compound  space group  system  theory  remark  result  observed
TiZrSnS6  Cm  +0.8% biaxial strain in the (001) plane  HSE06+D3(BJ)  -  calculated minimum direct band gap 1.394 eV; total energy per atom referenced to zero strain 0.899 meV atom⁻¹; average in-plane normal stress (+ tensile, − compressive) 0.846 GPa  -
Rb2LiInF6  Fm-3m  -  TASK  -  calculated minimum direct band gap 8.211 eV  -
palmierite-type Ba₃Nb₂O₈  -  under biaxial strain of -3% in the (10-10) plane  HSE06  -  calculated minimum direct band gap 6.311 eV  -
GeSi₂  P-3m1  at a pressure of 0.5 GPa  B3PW91  -  calculated minimum direct band gap 2.400 eV  -
ordered Cd₀.₅Hg₀.₅Se₀.₂₅S₀.₅Te₀.₂₅  Pm  -  HSE06  -  calculated minimum direct band gap 0.318 eV  -
InAl2PAs2  I-4m2  -3% uniaxial strain along [110]  PBEsol  -  calculated minimum direct band gap 1.091 eV  -
BaSnTe2  R-3m  -  HSEsol  -  calculated minimum direct band gap 1.713 eV  -
KAg₂AlF₆ (potassium silver aluminum fluoride)  Fm-3m  -  HSE06  -  calculated minimum direct band gap 4.968 eV  -
Zn2Mg2SeTe3  R3m  -  PBEsol  -  calculated minimum direct band gap 1.474 eV  -
ZrWS4  Cm  -  GFN1-xTB (tight binding)  doubtful: it relaxed to a cell whose proportions differ from the given one's by over 8%  calculated minimum direct band gap 0.277 eV  -
MgHgTe2  R3m  on the lattice of MgCdTe2  HSE06  -  calculated minimum direct band gap 1.003 eV  -
Mg2Hg2SeTe3  P3m1  on the lattice of Cd2Hg2SeTe3  MVS  -  calculated minimum direct band gap 1.065 eV  -
RbBrF₆  R-3m  under biaxial strain of -1.5% in the (10-10) plane  HSE06  -  calculated minimum direct band gap 5.369 eV; total energy per atom referenced to zero strain 0.598 meV atom⁻¹; average in-plane normal stress (+ tensile, − compressive) -0.368 GPa  -
ordered Mg₀.₂₅Zn₀.₇₅Se₀.₇₅Te₀.₂₅  P3m1  under biaxial strain of +0.5% in the (11-20) plane  HSE06  -  calculated minimum direct band gap 1.461 eV; total energy per atom referenced to zero strain 0.383 meV atom⁻¹; average in-plane normal stress (+ tensile, − compressive) 0.481 GPa  -
CaMg₂Sb₂O₈  P-3  -  r2SCAN+rVV10  -  calculated minimum direct band gap 2.986 eV  -
B1 ZnO  -  -  PBEsol+D3(BJ)  -  calculated minimum direct band gap 2.183 eV  ZnO (P63mc): band gap = 3.2 eV (300 K)